Zn2SeO in P-4m2, #115 / DD-RSH-CAM / calculated Eg 1.96 eV
Zr3Sr4O10 in I4/mmm, #139 / HSE06 / formation energy -3.36 eV per atom
MnPdCoFe3 in P3m1, #156 / HSE06 / DOS near EF (about ±0.2 eV) 0.564 states/eV per atom / spin polarisation in the vicinity of the Fermi level -56.83 % / maximum local spin moment 4.128 μ_B
CeGd2In3 in P4/mmm / HSE06 (remark: doubtful: it includes the strain energy of another functional's geometry) / formation energy -0.62 eV per atom